DFT results

Task: estimate the r²SCAN+rVV10 result for the (010) facet of ClF₈B (Amm2).
Answer: surface energy γ 0.12 J m-2

Task: estimate the r²SCAN+U result for LiNiCrP₂O₈ (Pc) (remark: without scattering by spins).
Answer: κL along a at 300 K (BTE, r2SCAN+U) 8.46 W m-1 K-1, lattice thermal conductivity along the b axis at 300 K (BTE, r2SCAN+U) 7.59 W m-1 K-1, c-axis lattice thermal conductivity at 300 K from the Boltzmann transport equation with r2SCAN+U 7.18 W m-1 K-1, maximum directional κL at 300 K from the r2SCAN+U phonon Boltzmann transport equation 8.72 W m-1 K-1 and average lattice thermal conductivity of the isotopically pure crystal at 300 K (BTE, r2SCAN+U) 7.78 W m-1 K-1